PBEsol predicts that Nb₃CN in R3m has a C33 of 406.0 GPa, a C44 of 102.8 GPa, a ħω_p (directional average) of 5.233 eV, an in-plane Drude plasma frequency of 5.211 eV, a Drude plasma energy ħω_p along the c axis of 5.277 eV and a ρ × λ (directional average) of 8.819 10⁻¹⁶ Ω m². HSE06 gives layered α-lithium metaaluminate a theoretical direct band gap of 8.446 eV.